{"compound": "monoclinic zirconium dioxide", "system": "Cl–Sr defect pair (ClO–SrZr), charge +3, at a 3-fold site of O, C1 symmetry", "method": "RPBE at r2SCAN's lattice", "average Cl–O bond length (2 bonds of the defect Cl, 72-site supercell, single k-point) [Å]": 1.728}